Computed values

YbAgSb (space group F-43m); r²SCAN; lattice parameter a: 6.751 Å; mass per unit volume: 8.695 g/cc; ⟨d_NN⟩: 2.923 Å; mean interatomic distance between silver and its 8 nearest neighbouring atoms: 2.923 Å
AlHfPtPd (space group F-43m); r²SCAN+D3(BJ)-ATM; formation enthalpy: -1.00 eV per atom
WCuPtNi (space group I-4m2); PET-OMat-S (machine-learned potential); lowest optical phonon frequency at Γ (imaginary shown as negative): 128.6 1/cm
Rb4Br2IClF4 (space group Amm2); r²SCAN; average volume per atom: 27.3 Å^3/atom